First-principles data

o-Hf0.5Zr0.5O2(100)/a-SiO2 heterostructure, O atom (bonded to 1 N at 1.28 Å and 1 Hf at 2.06 Å with an angle of 135°; bonded to the added N; 0.2 Å into the amorphous SiO2 from the interface) at an O vacancy with added N (charge +5; 1.4 Å into the amorphous SiO2 from the interface) in a stack by HSE (remark: one small model of the interface; the alloy is an ordered stand-in; includes a wider rearrangement of the stack; atoms move off their sites) → ground-state intrinsic atomic orbital charge q_IAO of O -0.43 e